When the reaction OH* + Si(nBu)(OH)3 → C4H11O3Si* + H2O (Si(nBu)(OH)3 = butyltrihydroxysilane) on model SiOCH: methylated a-SiO2, 2.8 Si-CH3 nm⁻², 1.4 OH nm⁻² (at a gas pressure of 10 Pa, in a 1.45 nm² simulation cell) is calculated with transition-state theory on r²SCAN+rVV10 (remark: this method missed its lab check on sticking probabilities; one patch of a glass that a learned potential made; the slab may have a lower form), the log10 of the prefactor of the reaction from the adsorbed state in s⁻¹ (250 °C) is 12.0 and the log10 of the rate constant of the reaction from the adsorbed state in s⁻¹ (250 °C) is -1.2. We ran transition-state theory on r²SCAN+rVV10 on the reaction O-H* + Hf(NMe2)4 → O-Hf(NMe2)3* + HNMe2 (Hf(NMe2)4 = tetrakis(dimethylamido)hafnium) at a full inhibitor layer of isopropanol (bound by iPrOH + OH* → C3H7O* + H2O; 5.0 per nm²) on amorphous HfO2 with 6.7 OH/nm² (at a gas pressure of 10 Pa, in a 1.19 nm² simulation cell) (remark: not checked against measurements; from a constrained structure, not a true saddle; one patch of a glass that a learned potential made; with estimated vibrations) and found that its log10 of the prefactor of the reaction from the adsorbed state in s⁻¹ (250 °C) is 9.9 and its log10 of the rate constant of the reaction from the adsorbed state in s⁻¹ (250 °C) is -30.3.